## Al20Si4P15 [Pmma]
r2SCAN, from the optical spectrum results
plasma frequency of the Drude term: 2.43 eV

## Ni$_2$SbTe$_2$ [P6$_3$/mmc, hexagonal]
r2SCAN, from the optical spectrum results
plasma frequency of the Drude term: 3.42 eV